Computed values

substrate-free Hf$_{0.5}$Zr$_{0.5}$O$_{2}$ film 8 cation layers thick, cut parallel to the (110) plane of the monoclinic P21/c crystal, Hf and Zr in alternate planes, with 2 × (O replaced by 2 F) on each face per 38 Å² cell by r²SCAN+rVV10 (remark: not checked against measurements) → mean cation q$_{Bader}$ (cation layer 7 from the higher-E$_{vac}$ face) 2.69 e, mean cation q$_{Bader}$ (cation layer 8 from the higher-E$_{vac}$ face) 2.69 e
a free-standing (112) film of 8 cation layers cut from tetragonal (P42/nmc) HfO2, indexed on a 3.6 × 3.6 × 5.2 Å cell, with 1 H2O taken up on each face per 36 Å² cell by r²SCAN+rVV10 (remark: not checked against measurements; it may have no barrier to the lower form; sensitive to the arrangement of H; only metastable) → mean cation q$_{Bader}$ (cation layer 7 from the higher-E$_{vac}$ face) 2.64 e, mean cation q$_{Bader}$ (cation layer 8 from the higher-E$_{vac}$ face) 2.63 e
free-standing ZrO$_{2}$ slab (parent phase: polar orthorhombic Pca21, orientation: (111), cation layers: 8), polar axis c, with 4 H2O taken up on each face and 1 × (H⁺ taken off on the positive face and H⁺ added on the negative face) per 46 Å² cell by r²SCAN+rVV10 (remark: not checked against measurements) → average cation Bader charge in cation layer 7 (counted from the positive polar surface) 2.68 e, average cation Bader charge in cation layer 8 (counted from the positive polar surface) 2.68 e